At the HISS level, N on O's site in amorphous InGaZnO4 of low density (4.75 g/cm³) (Fermi level at the conduction band minimum, against ½N2 and ½O2) (remark: a learned potential made the glass; not checked against measurements, and a related check on crystals missed) shows a formation energy spread (1σ) over sites at charge +1 of 0.53 eV and a formation energy spread (1σ) over sites at charge -1 of 0.31 eV.